DFT results

fluorinated m-HfO2(-111) slab with 18.3 F atoms per nm² of surface, Hf atom (bonded to 4 Cl, and to 2 F of the surface) of intact adsorbed HfCl4, coverage = 0.76/nm2 by HSE06 ΔSCF on r²SCAN+rVV10 geometries (remark: its lab check passed, but had no case like this; the surface is metastable, as it has a lower form; partly dissociated, with a bond stretched by over 18%; a bond of the surface opens; less sure for a transition metal in a compound) -> Hf 4f7/2 binding energy shift relative to the substrate peak -0.18 eV